First-principles data

compound, space group, system, lab value, functional, electron band mass [mₑ]
K2CdF2Cl2, I4/mmm, -, -, rVV10, 0.49
NaCl-type AgCl, -, +0.5% equibiaxial strain in (001), unstrained AgCl (Fm-3m): electron mass 0.43 m_e (polaron), PBEsol, 0.25